Calculated properties

[WC] Fe5CoNi in Cm: net magnetic moment = 2.21 μB/atom
[PBEsol] Co₂PdPtFe₈ in C2/m, No. 12: net magnetic moment = 2.07 μB/atom